Computed values

crystal; case; method; remark; result
the reaction Ir(C2H4)(Cp)* → Ir(Cp)* + C2H4* on Ir(211); -; harmonic transition-state theory on optB88-vdW//rev-vdW-DF2; "the same calculation in rev-vdW-DF2 missed its lab check on barriers; an adsorbate's ring lies on the surface, and has nearly left its metal"; "log10 of the forward rate coefficient in s⁻¹ at 200 °C 10.9; log10 of the forward rate coefficient in s⁻¹ at 300 °C 11.4; log10 of the forward rate coefficient in s⁻¹ at 400 °C 11.7"
the reaction SiHCl3* → SiCl3* + H* on Si-terminated Mo3Si(110) precovered with 16.3 O per nm²; 1.35 nm² cell; harmonic transition-state theory on r2SCAN+rVV10//rev-vdW-DF2; "the same calculation in rev-vdW-DF2 missed its lab check on clean surfaces' barriers; the surface itself rearranges; the layer rearranges into a lower form than its reference; counts from the reactant's rearranged layer; the top may be too high, as its layer is in a higher form than the reactant's; the search may have missed a lower arrangement of the layer; may include a further rebuilding of the surface; only an estimate, as no saddle converged; may be too fast, as any rise to the separated fragments isn't counted"; "log10 of the forward rate coefficient in s⁻¹ at 200 °C 0.3; log10 of the forward rate coefficient in s⁻¹ at 300 °C 2.4; log10 of the forward rate coefficient in s⁻¹ at 400 °C 3.9"
reaction NH3* + O* → NH2* + OH* on Rh(111) precovered with 9.9 O per nm²; surface cell area 1.01 nm²; harmonic transition-state theory on RPBE//rev-vdW-DF2; "the layer rearranges into a higher form than its reference, and a lower one may exist; the search may have missed a lower arrangement of the layer"; "200 °C forward rate constant per site at unit coverages, log10(k/s⁻¹) -2.0; 300 °C forward rate constant per site at unit coverages, log10(k/s⁻¹) 0.7; 400 °C forward rate constant per site at unit coverages, log10(k/s⁻¹) 2.5"
HCOOH(ad) → CHOH(ad) + O(ad) on Mo(110) with toluene precoverage 1.1 nm⁻²; surface cell area 1.75 nm²; harmonic transition-state theory on rev-vdW-DF2; this method missed its lab check on clean surfaces' barriers; "log10 of the forward rate coefficient in s⁻¹ at 200 °C 8.3; log10 of the forward rate coefficient in s⁻¹ at 300 °C 9.2; log10 of the forward rate coefficient in s⁻¹ at 400 °C 9.8; base-10 logarithm of the per-site reverse rate constant in s⁻¹ at 300 °C and unit coverages -1.8"
the reaction PF* → F* + P* on Al-terminated Ni2Al3(10-11); -; harmonic transition-state theory on optB88-vdW//rev-vdW-DF2; the same calculation in rev-vdW-DF2 missed its lab check on barriers; "log10 of the forward rate coefficient in s⁻¹ at 200 °C 9.0; log10 of the forward rate coefficient in s⁻¹ at 300 °C 9.7; log10 of the forward rate coefficient in s⁻¹ at 400 °C 10.1; base-10 logarithm of the per-site reverse rate constant in s⁻¹ at 300 °C and unit coverages -11.2"
loss of CH3 from adsorbed Al(CH3)3, giving Al(CH3)2* and CH3*, on Al-terminated RuAl(100) already carrying 11.2 CO per nm²; surface cell area 1.07 nm²; harmonic transition-state theory on optB88-vdW//rev-vdW-DF2; "the same calculation in rev-vdW-DF2 missed its lab check on clean surfaces' barriers; it may split as it lands; the surface itself rearranges; the layer rearranges into a higher form than its reference, and a lower one may exist; the path may rise further; only an estimate, as no saddle converged"; "log10 of the forward rate coefficient in s⁻¹ at 200 °C -41.4; log10 of the forward rate coefficient in s⁻¹ at 300 °C -32.8; log10 of the forward rate coefficient in s⁻¹ at 400 °C -26.7"
reaction Ru(CH2CHCH2)2(cod)* + O* → Ru(CH2CHCH2)(CH2CHCH)(cod)* + OH* on Ru(0001) precovered with 7.5 O per nm²; 1.59 nm² cell, cod: 1,5-cyclooctadiene; harmonic transition-state theory on r2SCAN+rVV10//rev-vdW-DF2; "the same calculation in rev-vdW-DF2 missed its lab check on clean surfaces' barriers; may be too fast, as any rise to the separated fragments isn't counted"; "200 °C forward rate constant per site at unit coverages, log10(k/s⁻¹) -2.7; 300 °C forward rate constant per site at unit coverages, log10(k/s⁻¹) -0.1; 400 °C forward rate constant per site at unit coverages, log10(k/s⁻¹) 1.8"
reaction Ni(EtCp)2* → Ni(EtCp)* + (EtCp)* on Ni/Si-terminated NiSi(111) precovered with 1.3 (EtCp) per nm²; surface cell area 1.54 nm²; harmonic transition-state theory on rev-vdW-DF2; "this method missed its lab check on clean surfaces' barriers; DFT didn't follow the whole path"; "log10 of the forward rate coefficient in s⁻¹ at 200 °C -1.1; log10 of the forward rate coefficient in s⁻¹ at 300 °C 1.3; log10 of the forward rate coefficient in s⁻¹ at 400 °C 3.1; base-10 logarithm of the per-site reverse rate constant in s⁻¹ at 300 °C and unit coverages -19.1"
the reaction MoO2Br2* → MoOBr2* + O* on Mo/Si-terminated tetragonal MoSi2(110); -; harmonic transition-state theory on rev-vdW-DF2; "this method missed its lab check on barriers; it probably has a faster way to split; no saddle, as the path falls straight to the products"; "log10 of the forward rate coefficient in s⁻¹ at 200 °C 10.6; log10 of the forward rate coefficient in s⁻¹ at 300 °C 11.0; log10 of the forward rate coefficient in s⁻¹ at 400 °C 11.2; base-10 logarithm of the per-site reverse rate constant in s⁻¹ at 300 °C and unit coverages 7.9; log10 γ at 300 °C, γ = reaction probability per gas-surface collision 0.0"
splitting of Co(CO)(NO)* into Co(NO)* + CO* on the mixed aluminum/cobalt-terminated CoAl(110) surface; -; harmonic transition-state theory on optB88-vdW//rev-vdW-DF2; "the same calculation in rev-vdW-DF2 missed its lab check on barriers; a ligand is bound by another atom than usual"; "log10 of the forward rate coefficient in s⁻¹ at 200 °C 11.1; log10 of the forward rate coefficient in s⁻¹ at 300 °C 11.7; log10 of the forward rate coefficient in s⁻¹ at 400 °C 12.1"
Al(CH3)3Cl* + Cu* ⟶ Al(CH3)2Cl* + Cu(CH3)* on the mixed Al-Cu termination of the θ phase of CuAl2, (101) face; -; harmonic transition-state theory on optB88-vdW//rev-vdW-DF2; "the same calculation in rev-vdW-DF2 missed its lab check on barriers; the barrier may be too low, as DFT didn't follow the whole path; a lower minimum lies just before the saddle"; "200 °C forward rate constant per site at unit coverages, log10(k/s⁻¹) 8.1; 300 °C forward rate constant per site at unit coverages, log10(k/s⁻¹) 8.9; 400 °C forward rate constant per site at unit coverages, log10(k/s⁻¹) 9.4"
reaction Ti(N(CH3)2)2Cl2* → Ti(CH3NCH2)(N(CH3)2)Cl2* + H* on Si-terminated C54-TiSi2(111) precovered with 8.8 Si per nm²; surface cell area 1.36 nm²; harmonic transition-state theory on optB88-vdW//rev-vdW-DF2; "the same calculation in rev-vdW-DF2 missed its lab check on clean surfaces' barriers; may be too fast, as any rise to the separated fragments isn't counted"; "log10 of the forward rate coefficient in s⁻¹ at 200 °C 5.3; log10 of the forward rate coefficient in s⁻¹ at 300 °C 6.7; log10 of the forward rate coefficient in s⁻¹ at 400 °C 7.8; log10 γ at 300 °C, γ = reaction probability per gas-surface collision -4.7"